tetragonal MoTiN(110) surface (I41md), 4.4 Å thick | GGA-PBEsol | E_surf: 3.0 J/m2
alpha-cristobalite-like carbon dioxide, neutral Vac_C, supercell of 24 atoms | GGA-PBE | mean radial displacement of the defect's first coordination shell (positive outward): 0.129 Å | maximum host-atom displacement Δr_max: 0.176 Å